Simulation summary

At the r2SCAN+rVV10 level, amorphous ZrO2–HfO2–La2O3–TiO2 (31.6 mol% ZrO2, 30.5 mol% HfO2, 13 mol% La2O3, 24.9 mol% TiO2) (remark: a learned potential made the glass) shows a mean Born charge (Hf) of 4.98 e, a mean Born charge (La) of 4.36 e, a mean Born charge (O) of -2.56 e, a mean Born charge (Ti) of 4.67 e and a mean Born charge (Zr) of 5.13 e.

At the r2SCAN+rVV10 level, amorphous SnO2–WO3–Ga2O3 (82.3 mol% SnO2, 13.5 mol% WO3, 4.2 mol% Ga2O3) (remark: a learned potential made the glass) shows a mean Born charge (Ga) of 3.21 e, a mean Born charge (O) of -2.04 e, a mean Born charge (Sn) of 4.17 e and a mean Born charge (W) of 5.53 e.